compound	space group	system	theory	remark	result
H$_3$O⁺-mediated Si–N hydrolysis in the SiN_x cluster model Si(OH)$_3$-NHSiH$_3$ in aqueous acid	-	1 extra explicit H2O, 1 M etchant, associative mechanism	PBE0-D3(BJ)/SMD//B3LYP-D4	this method missed its lab check; the change with temperature is unreliable; with so few waters the barrier may be far off; ωB97M-V's Si-N barriers are far below those from measured etch rates	log10 of the Eyring rate per bond in s⁻¹ (80 °C, 1 mol/L of etchant) 8.0; log10 of the Eyring rate per bond in s⁻¹ (160 °C, 1 mol/L of etchant) 7.6
thermal atomic layer deposition of W on W(110) from W(CO)$_6$ and (CH$_3$)$_3$CNH$_2$, with W(CO)$_6$ dosed first	-	doses: 10 Pa for 2 s then 100 Pa for 10 s, with 5 s purges	a mean-field microkinetic model on RPBE//rev-vdW-DF2 (worse than guessing on published processes)	this model missed its lab check; the model has no sink for the precursor's carbon, so any that stays limits growth; no growth of W, with solid WC favoured; that may be false, as this functional puts deposition too far uphill	net W growth per cycle (400 °C) 0.00 atoms/nm²
CH$_3$CHCH$_2$_ads → CH$_2$CHCH$_2$_ads + H_ads on aluminum-terminated NiAl(100)	-	-	r2SCAN+rVV10//rev-vdW-DF2	not checked against measurements	reaction energy (each species adsorbed separately) -0.35 eV
2H-aluminum nitride	-	(S$_\text{N}$ + Ca$_\text{Al}$) complex, global-minimum configuration found for each charge state	DD-r2SCAN	not checked against measurements	transition level above valence band (+1/0) 1.31 eV; pressure coefficient of the transition level's height above the valence band (+1/0) 2 meV/GPa; pressure coefficient of the transition level's depth below the conduction band (+1/0) 42 meV/GPa
silicon carbodiimide nitride	Aea2	Cr$_\text{Si}$ defect	DD-RSH-CAM	less sure for a partly filled d or f shell; this method missed its lab check	transition level above valence band (+1/0) 0.86 eV; transition level below conduction band (+1/0) 6.59 eV; transition level above valence band (0/-1) 2.64 eV; transition level below conduction band (0/-1) 4.81 eV
amorphous SiO2 with 4.1 OH per nm²	-	etch step (*O)SiF3 + HF(g) + NH3(g) → *OH + NH3(g) + SiF4(g) (HF breaking the last Si-O back bond, with NH3 as the proton's relay; once the site has reacted with 1 HF), at a site where one Si atom starts bonded to F at 1.56, F at 1.57, F at 1.57, O at 1.59 Å, 1.45 nm² cell	HSE06-D3(BJ)//r2SCAN+rVV10	r2SCAN+rVV10 missed its lab check on barriers; a barrierless path may exist; a better way to the gas may need less; a higher saddle may lie on the way; one patch of a glass that a learned potential made; one site of one small amorphous model; the saddle covers only a later part of the step; the surface is metastable, as it has a lower form	overall barrier (largest rise from any state to a later one, desorption included) 1.65 eV
SiO$_2$ on Si(001)	-	Si dangling bond (backed by three Si, a centre of the Pb family) with added H near the interface, Si side of interface 1, d = 1.0 Å	r2SCAN	one site in one model; a lower structure may be missing; the same calculation in HSE06 missed its lab check	binding energy (positive if bound) relative to interstitial H 7.1 Å into the Si (Fermi level at the VBM of Si) 2.22 eV; binding energy (positive if bound) relative to interstitial H 7.1 Å into the Si (Fermi level at mid-gap of Si) 2.60 eV; binding energy (positive if bound) relative to interstitial H 7.1 Å into the Si (Fermi level at the CBM of Si) 2.38 eV
reaction H$_2$* + I* → HI* + H* on Si-terminated HfSi(210) (axes b < c < a)	-	-	harmonic transition-state theory on rev-vdW-DF2	this method missed its lab check on barriers	log10 of the forward rate constant in s⁻¹ (200 °C, per site at unit coverages) -1.9; log10 of the forward rate constant in s⁻¹ (300 °C, per site at unit coverages) 0.5; log10 of the forward rate constant in s⁻¹ (400 °C, per site at unit coverages) 2.2; log10 of the backward rate constant in s⁻¹ (300 °C, per site at unit coverages) 11.0
WO$_3$ in non-crystalline form	-	reaction W-O + HCl → W-Cl + H-O of one molecule with one W-O bond, at one 1.7 Å bond picked for a low transition state, with the attacked W bonded to 5 O, and the leaving O to 1 W	rev-vdW-DF2 on r2SCAN+rVV10 geometries	the same calculation in r2SCAN+rVV10 missed its lab check on reaction energies; a learned potential made the glass; other bonds change too; its cells are open ones, with large voids; the search is unsure in glasses with a metal; the attacked bond doesn't fully break	reaction energy (from the free gas and the empty glass, negative if favourable) -0.94 eV
the gas-phase dissociation Ni(CO)3(py)⁻ (in loosely held pieces) → Ni(CO)2(py)⁻ + CO	-	py: pyridine	ωB97M-V//ωB97X-D3(BJ)	not checked against measurements	dissociation energy at 0 K 0.96 eV
tantalum mononitride	Fm-3m	free-standing wire, 0.42 nm across and running along [110],, 4 atoms per unit cell, composition Ta$_2$N$_2$	PBEsol on rescaled r2SCAN geometries	another spin state competes	largest atomic magnetic moment 0.31 μB; lowest atomic magnetic moment (negative if opposed to the largest) 0.02 μB; net sum of the atomic magnetic moments (per 4-atom cell) 0.66 μB
BH$_3$* on Mo(110) at an acac precoverage of 2.3 nm⁻²	-	1.75 nm² cell, acac: acetylacetonate	rev-vdW-DF2	this method missed its lab check on clean surfaces; the layer has a lower arrangement that the search missed; the clean surface's cell may differ in width	change in adsorption energy from the clean surface (positive if weaker) 0.03 eV
titanium disilicide	Cmcm	unsupported (010) film with a thickness of 1.58 nm, made, slab of 11 atomic layers cleaved to leave Si 1.99 Å above the underlying Ti plane on each face	r2SCAN	not checked against measurements	excess energy over the bulk crystal (0 K, surplus atoms referred to diamond Si) 0.216 eV/atom; excess energy per nominal surface area (0 K, surplus atoms referred to diamond Si) 1.92 J/m²
a shorted capacitor of polar (Pca21) Hf0.5Zr0.5O2 (001) between O-ended IrO2(100) electrodes	-	8 cation planes thick, ordered alloy, rutile IrO2 strained to fit the film, abrupt single-domain model, polarization counted from cubic fluorite, with 1/2 O removed and 1/2 F added for each outermost cation at its top interface, polarized away from the top interface, planes counted from the interface that the polarization points away from	r2SCAN+rVV10	not checked against measurements	mean cation Bader charge in cation plane 7 2.66 e; mean cation Bader charge in cation plane 8 2.62 e
amorphous In-Ga-Zn oxide (In:Ga:Zn = 10:1:1)	-	In atom (with a share of the trapped electrons; neighbours O at 2.16, 2.19, 2.22 and 2.28 Å; nearest metal In at 2.95 Å; 2.94 Å from the defect) at interstitial H (charge -1; as a hydroxyl; nearest metals In at 2.4 Å, In at 2.5 Å, In at 2.7 Å, In at 2.9 Å and Ga at 3.2 Å)	r2SCAN	a learned potential made the glass; it may ionize in a larger cell; metals trap two of the electrons, and in HSE06 such forms are almost never as stable as charge +1; includes a lasting rearrangement of the glass	gain of s electrons in the atom's sphere (relative to the same atom without the defect) 0.13
one Sr atom on free-standing pristine monolayer 1T-HfS2	-	where it lands, in a periodic sheet of 48 atoms	r2SCAN+rVV10	the spin state depends on the k-mesh	highest filled level relative to the vacuum (on the atom's side) -3.69 eV; lowest empty level relative to the vacuum (on the atom's side) -3.59 eV
amorphous Ga-Zn-O with Ga:Zn = 1:2	-	O atom (bonded to 1 Ga and 3 Zn at 1.86 to 2.04 Å), non-defective cell, melt-quench realization 4	r2SCAN	such values missed their lab check; a learned potential made the glass	quadrupole coupling C_Q of ¹⁷O 2.48 MHz; field-gradient asymmetry η 0.62
amorphous In-Ga-Zn-O (In:Ga:Zn = 3:1:2)	-	O atom (bonded to 1 In and 3 Zn; 2.91 Å from the defect) at an O vacancy holding one H (charge -1; as H on metal; the missing O was bonded to 1 In and 2 Zn; nearest metals Zn at 1.8 Å, Zn at 2.0 Å, In at 2.1 Å, In at 3.3 Å and Ga at 3.4 Å)	HSE06 on r2SCAN geometries	such values missed their lab check; a learned potential made the glass; it may ionize in a larger cell; metals trap two of the electrons, and in HSE06 such forms are almost never as stable as charge +1	quadrupole coupling C_Q of ¹⁷O 2.77 MHz
O$_2$_ads → 2 O_ads on Ru(0001) (CO precoverage = 9.8 nm⁻²)	-	slab cell with a surface area of 1.02 nm²	harmonic transition-state theory on r2SCAN+rVV10//rev-vdW-DF2	the same calculation in rev-vdW-DF2 missed its lab check on clean surfaces' barriers	log10 of the forward rate constant in s⁻¹ (200 °C) 11.6; log10 of the forward rate constant in s⁻¹ (300 °C) 11.8; log10 of the forward rate constant in s⁻¹ (400 °C) 12.0; log10 of the backward rate constant in s⁻¹ (300 °C, per site at unit coverages) -18.1
Al(CH3)2Cl adsorbed on Al-terminated θ-CuAl2(001) precovered with 2.2 Me-amd per nm²	-	1.83 nm² cell, Me-amd: N,N'-dimethylacetamidinate	rev-vdW-DF2	this method missed its lab check on clean surfaces; the layer rearranges into a lower form than its reference	adsorption energy (negative if bound) -1.52 eV
bare rutile SnO2(110)	-	etch step *SnBr + HBr(g) → *SnBr-Br + H (on 1 O) (HBr splitting its H-Br bond; once the site has reacted with 1 HBr), 1.29 nm² cell	r2SCAN+rVV10	sensitive to the slab's thickness; the saddle covers only a later part of the step	change in the cell's outward dipole (at the transition state, from the surface before the step) 0.13 e Å
monoclinic hafnia	P2$_1$/c	(Zr$_\text{Hf}$ + Zr$_\text{Hf}$) complex, total magnetic moment 0 μB for q = 0 and 1 μB for q = -1	r2SCAN	one charge would lose its carrier to a band; such energies were too low in their lab check	vertical photoionization energy (electron release from charge -1) 0.74 eV
gaseous AlMe2(NMe3)	-	name: dimethyl(trimethylamine)aluminium	binary-encounter-Bethe (BEB) theory on G0W0 levels//ωB97X-D3(BJ)	not checked against measurements	electron-impact ionization rate coefficient (Maxwellian electrons, kT = 2 eV) 2e-15 m³/s; electron-impact ionization rate coefficient (Maxwellian electrons, kT = 3 eV) 9.2e-15 m³/s; electron-impact ionization rate coefficient (Maxwellian electrons, kT = 5 eV) 4.1e-14 m³/s; electron-impact ionization rate coefficient (Maxwellian electrons, kT = 10 eV) 1.8e-13 m³/s
Ti-doped GaN (P63mc, 2.78% of Ga sites substituted, 1.2×10²¹ cm⁻³)	-	periodic array of neutral dopants, undoped r2SCAN lattice, site symmetry m, no SOC	TASK on r2SCAN geometries	not checked against measurements; another form is close in energy, and other methods may prefer it; dopant states pin the Fermi level, so the carrier count is an estimate	band velocity relative to the undoped band's (corrected for the array's band folding, conduction band, at the level that one electron per dopant would reach) 0.95; spectral weight kept by the unfolded band (conduction band, at the level that one electron per dopant would reach) 91 %; share of the band on Ti (conduction band, at the level that one electron per dopant would reach) 5.8 %; share of the band on the replaced atom before doping (conduction band, at the level that one electron per dopant would reach) 1.0 %